Q: What does r²SCAN+rVV10 give for orthorhombic CsMnSbSe3 (#36)?
A: The volume is 31 Å³ per atom.

Task: estimate the r²SCAN result for a (311)-oriented cubic NbV2 surface (#227).
Answer: surface energy 2.7 J/m²

Task: estimate the HSE result for tetragonal K2BiTaO6 (#127).
Answer: computed least direct gap 0.61 eV

Q: What does r²SCAN+D4 give for rhombohedral (POCl3)(Cl2) (#160)?
A: The volume is 27 Å³ per atom.

Task: estimate the r²SCAN result for tetragonal Ca2Cu3O4Cl2 (#139).
Answer: spin polarisation of a current along its best direction 0.0 %, largest altermagnetic splitting 0.00 eV and mean altermagnetic splitting 0.000 eV

Task: estimate the r²SCAN result for monoclinic K3SrMgSbO6 (#5).
Answer: energy of formation -2.1 eV per atom

Task: estimate the r²SCAN result for ThAl (Pnma).
Answer: energy of formation -0.4 eV per atom

Q: What does r²SCAN give for tetragonal BaAgZnP2 (#119)?
A: The bulk modulus is 59 GPa.